DFT results

[rev-vdW-DF2] ALD surface step HI* + Cl* → HCl* + I* on Ru(0001) with 7.9 nm⁻² of preadsorbed Cl, lateral cell area: 1.02 nm² (remark: not checked against measurements; an adsorbed state may be short-lived): Δ_rE for separately adsorbed species = -0.46 eV
[rev-vdW-DF2//r2SCAN+rVV10] Cl-covered Si0.5Ge0.5(100) surface (2×1, 1 Cl on each dimer atom), etch step (*Ge)2(*GeCl)SiCl → the surface without it + SiCl2(g) (SiCl2 leaving, with its neighbour's Cl), at the Si that starts bonded to Cl at 2.04, Ge at 2.38, Ge at 2.39 and Ge at 2.46 Å, whose 2.39 Å bond breaks, whose 2.38 Å bond breaks, whose 2.46 Å bond breaks, 1.22 nm² cell (remark: not checked against measurements; for the first to leave a perfect terrace; one random arrangement of the alloy): reaction energy (to the adsorbed products, before desorption) = 2.63 eV
[rev-vdW-DF2] reaction Ni(EtCp)* + H* → Ni* + EtCpH* on Ni/Si-terminated NiSi(111), EtCpH: 1-ethylcyclopentadiene (remark: this method puts whole depositions too far uphill): Δ_rE for separately adsorbed species = 0.18 eV
[RPBE//rev-vdW-DF2] the reaction BOC(CF3)(CHC(CF3)(O))* → hfac* + B* on Cu(111), hfac: hexafluoroacetylacetonate (remark: not checked against measurements): Δ_rE for separately adsorbed species = 1.99 eV
[r2SCAN+rVV10] non-crystalline SiO2 with 4.1 surface OH groups per square nanometer, reaction [C6H4N3]* + MoO2Cl2 → Cl* + [C6H4N3]MoO2Cl at a full inhibitor layer of benzotriazole (bound by benzotriazole + OH* → C6H4N3* + H2O; 2.1 per nm²), less one molecule per cell,, slab cell with a surface area of 1.45 nm² (remark: not checked against measurements; one patch of a glass that a learned potential made; the reference layer relaxed to a lower form; the slab has a lower form): reaction energy with the products still adsorbed, referenced to the separated reactants = -0.24 eV
[optB88-vdW//rev-vdW-DF2] elementary step CH4* → CH3* + H* on CH3-precovered Ir(111) (7.8 CH3/nm²), lateral cell area: 1.03 nm² (remark: not checked against measurements): Δ_rE for separately adsorbed species = 1.28 eV
[RPBE//rev-vdW-DF2] acac detachment on Al/Ir-terminated IrAl(110) (Al(CH3CH(CH2)CH3)(acac) → Al(CH3CH(CH2)CH3) + acac, all species adsorbed), acac: acetylacetonate (remark: this method puts whole depositions too far uphill): Δ_rE for separately adsorbed species = 0.54 eV
[rev-vdW-DF2] the reaction C2H5* → CH3* + CH2* on Si-terminated Mo5Si3(110) (remark: not checked against measurements): Δ_rE for separately adsorbed species = -0.01 eV
[RPBE//rev-vdW-DF2] reaction Co(iPr-amd)2* + H* → Co(iPr-amd)* + HiPr-amd* on Co(0001), HiPr-amd: N,N'-diisopropylacetamidine, iPr-amd: N,N'-diisopropylacetamidinate (remark: this method puts whole depositions too far uphill): Δ_rE for separately adsorbed species = -0.20 eV
[RPBE//rev-vdW-DF2] the reaction Si2H6* → SiH3SiH2* + H* on Mo(110) precovered with 1.7 (CH3)3CN per nm², 1.75 nm² cell (remark: not checked against measurements; an adsorbed state may be short-lived; only a state on top of the layer, and a chemisorbed one may have been missed; it may split as it lands): Δ_rE for separately adsorbed species = -2.55 eV
[RPBE//rev-vdW-DF2] the reaction CH3CH2CH2* → CH3CH2CH* + H* on Al-terminated Al3Ti(110) (remark: not checked against measurements): Δ_rE for separately adsorbed species = 0.53 eV
[r2SCAN+rVV10//rev-vdW-DF2] surface reaction Ta(NH2)I3(a) → Ta(NH2)I2(a) + I(a) on the N termination of ε-TaN(10-11) (remark: this method puts whole depositions too far uphill): Δ_rE for separately adsorbed species = -0.53 eV
[optB88-vdW//rev-vdW-DF2] CH3Br* dissociation to CH3* + Br* over Si-terminated TiSi(210) (lattice constants b < c < a) (remark: not checked against measurements): Δ_rE for separately adsorbed species = -1.11 eV
[RPBE//r2SCAN+rVV10] bare C54-phase TiSi2(001), reaction C5H13O2Si* → C3H7* + C2H6O2Si* at a full inhibitor layer of trimethoxy(propyl)silane (bound by Si(nPr)(OMe)3 → SiC5H13O2* + CH3O*; 1.3 per nm²), slab cell with a surface area of 1.57 nm² (remark: r2SCAN+rVV10 missed its lab check on layers' densities and losses; other bonds change too; the products may lie far above their lowest places; the slab has a lower form): ΔE_r (products adsorbed on the surface) = 0.65 eV
[optB88-vdW//rev-vdW-DF2] reaction Ti(CH3)CpCl2* → TiCpCl2* + CH3* on Al-terminated γ-TiAl(110) (remark: this method puts whole depositions too far uphill): Δ_rE for separately adsorbed species = -0.57 eV
[RPBE//rev-vdW-DF2] dissociation RhO(Me-amd)* → RhO* + Me-amd* on the Rh(111) surface, Me-amd: N,N'-dimethylacetamidinate (remark: this method puts whole depositions too far uphill): Δ_rE for separately adsorbed species = 0.06 eV